At the r²SCAN+U fit to orders level, magnesium vanadium oxide (MgV2O3) [Immm] (transition: Néel) shows a Curie–Weiss temperature Θ_CW from exchange parameters fitted to magnetic orderings of -1611 K.